First-principles data

compound  space group  system  theory  result
Li2TaNbO6  R3  +3% uniaxial strain along [1-100]  GGA-PBE  theoretical VBM–CBM gap 3.31 eV
BAlAsSb  Pmm2, #25  uniaxial [010] strain of +1.5%  GGA-PBEsol  unit cell dimension a 3.773 Å; cell parameter along the b axis 3.894 Å; c 5.629 Å; density 4.708 g/cc; avg. NN distance r_NN 2.289 Å; minimum distance from As to its nearest neighbors 2.201 Å
MgAl₂ZrO₆  P4/mmm, #123  -  SCAN  theoretical lowest direct band-gap energy E_dir 3.093 eV
Cr₃CoS₄Br₄  -  2D sheet, +2.4% uniaxial strain along the shortest lattice vector, other dimensions fixed  HSE  max. atomic spin moment m_s 3.021 μ_B
ordered Ba₀.₅Ca₀.₅Hf₀.₅Zr₀.₅O₃  Pmmm, #47  -  GW (G0W0@PBE)  theoretical lowest direct band-gap energy E_dir 5.130 eV
HfZrTi2Mo2N6  Pm  -2% biaxial strain in the (001) plane  r²SCAN  first-shell Zr bond distance (max.) 2.259 Å; perpendicular strain ε_⊥ along the (001) normal 1.747 %
Zr₆PdZn  Pm3̄, #200  -  SevenNet-0 (machine-learned potential)  Voigt–Reuss–Hill shear modulus 16.09 GPa; isotropic Young's modulus in the Voigt–Reuss–Hill (VRH) scheme 45.77 GPa; elastic tensor component C11 124.7 GPa; elastic tensor component C12 85.07 GPa; elastic tensor component C44 13.99 GPa
ZrMoCS  P6̄m2, #187  -  GGA-PBEsol  atomic volume 13.9 Å³/atom